Computed values

Crystal, Space group, Theory, Density [g/cm³], Energy above competing phases [meV/atom], Cohesive energy [eV/atom], States at Fermi level [per eV per atom]
La3InB, Pm-3m, r2SCAN+rVV10, 5.98, 215, 4.59, 1.03